According to r2SCAN, NiAs-type STi (remark: doubtful: it includes the strain energy of another functional's geometry) has an energy relative to the R-3m structure of -75.01 meV/atom. At the PET-OMAD-S (machine-learned potential) level, SiGe (P63/mmc) shows an energy relative to the R-3m structure of 263.6 meV/atom. At the GFN1-xTB (tight binding) level, ordered Si0.5Sn0.5 (Pm-3m) shows an energy relative to the R-3m structure of -79.39 meV/atom. At the r2SCAN level, In (I4/mmm) (remark: doubtful: it includes the strain energy of another functional's geometry) shows an energy relative to the R-3m structure of -5.17 meV/atom. According to LAK, ordered Mg0.75Zn0.25O (Cmmm) (remark: doubtful: it includes the strain energy of another functional's geometry) has an energy relative to the R-3m structure of -1.37 meV/atom. At the MACE-MPA-0+D3(BJ) (machine-learned potential) level, CoNaO2 (P-3m1) shows an energy relative to the R-3m structure of 27.37 meV/atom. At the PBE level, ordered InP0.5As0.5 (P-4m2) shows an energy relative to the R-3m structure of -215.3 meV/atom. At the PBE level, 2H-GaSb (remark: doubtful: it includes the strain energy of another functional's geometry) shows an energy relative to the R-3m structure of -316.9 meV/atom. According to PBEsol, ordered Hf0.5Zr0.5O2 (Cmmm) has an energy relative to the R-3m structure of 9.85 meV/atom. According to MEAM (force field), L12 CoNi3 (Pm-3m) has an energy relative to the R-3m structure of 2.71 meV/atom. According to PBE, O2-LiCoO2 (P63mc) has an energy relative to the R-3m structure of 18.56 meV/atom. According to revPBE+D3(BJ), CuAu-ordered In0.5Ga0.5Sb (P-4m2) (remark: doubtful: it includes the strain energy of another functional's geometry) has an energy relative to the R-3m structure of -34.01 meV/atom. At the LAK level, HfO4Sn (I41/a) (remark: doubtful: it includes the strain energy of another functional's geometry) shows an energy relative to the R-3m structure of -111.8 meV/atom. According to PET-MAD-S 1.6 (machine-learned potential), CaC2-II (C2/c) has an energy relative to the R-3m structure of -45.13 meV/atom. According to r2SCAN, PtTe (P63mc) (remark: doubtful: it includes the strain energy of another functional's geometry) has an energy relative to the R-3m structure of 262.4 meV/atom. According to PET-MAD-S 1.6 (machine-learned potential), ordered PbS0.5Se0.5 (Pmm2) has an energy relative to the R-3m structure of 6.67 meV/atom.